Calculated properties

r2SCAN+rVV10//rev-vdW-DF2 predicts that the reaction CH3C(CH2)OH* + O* → CH3C(CH)OH* + OH* on Ru(0001) (remark: not checked against measurements) has a reaction energy at infinite separation of the adsorbed species of 0.35 eV.
r2SCAN+rVV10//rev-vdW-DF2 gives the decomposition of surface-bound CH2CHC(C)O to surface-bound CHCHC(C)O and hydrogen adatom on Mo(321) (remark: not checked against measurements) a reaction energy at infinite separation of the adsorbed species of -0.62 eV.